DFT results

tetradymite (Bi2Te2S) in R-3m, sheet, 2 layers by HSEsol => electron affinity 4.65 eV
AlCl3 (aluminum trichloride), v_{Cl}^{×} in a sheet, supercell size: 32 atoms by DFT (PBEsol) => electron affinity 3.75 eV
tetragonal ThOS (thorium oxysulfide) in P4/nmm, no. 129, (100) surface plane, 3.9 Å thick film by TPSS => electron affinity 3.09 eV
chalcopyrite silver gallium diselenide, (110) surface plane, 8.4 Å thick film by vdW-DF2 => electron affinity 4.48 eV
orthorhombic Al2SeS in Pmn21, no. 31, (100) surface plane, 11.2 Å thick film by r2SCAN meta-GGA => electron affinity 4.01 eV
Cd3Zn2S5 in Cm, (010) surface, 6.0 Å film by HSEsol => electron affinity 3.71 eV
tetragonal YVO4 (yttrium orthovanadate) in I41/amd, no. 141, (100) surface plane, 10.7 Å thick film by HSE06 hybrid DFT => electron affinity 4.05 eV
monoclinic Bi2Sb2SeTe5 in C2/m, no. 12, 2D form, 1-layer by DFT-LDA => electron affinity 4.73 eV
zinc-blende GaN in F-43m, (110) surface, 6.4 Å film by DFT (PBE) => electron affinity 3.96 eV [observed: GaN (P63mc): electron affinity 4.1 eV]
SnGeSi4 in Imm2, (100) surface, 4.0 Å film, hydrogen-capped by HSE06@PBE => electron affinity 2.91 eV
rhombohedral BiSbSe3 in R3m, no. 160, 2D form, 2-layer by rev-vdW-DF2 (remark: doubtful) => electron affinity 5.24 eV
In2Ga4SeS5, Cd_{Ga} (site 1 of 4) in a sheet, substituted fraction x = 1/12 by HSE03 (remark: doubtful) => electron affinity 5.65 eV
monoclinic AlNO4 in P21, no. 4, (100) surface plane, 11.6 Å thick film by PBE0@PBE => electron affinity 3.85 eV
cubic diamond (carbon), (111) surface plane, film thickness: 12.3 Å, termination: H by DFT-LDA => electron affinity 0.98 eV
rhombohedral GeSb2SeTe3 in R3m, no. 160, 2D form, 1-layer by DFT-LDA => electron affinity 4.98 eV
ScAlN2 in P4/mmm, (110) surface, 8.6 Å film by DFT (PBEsol) => electron affinity 2.39 eV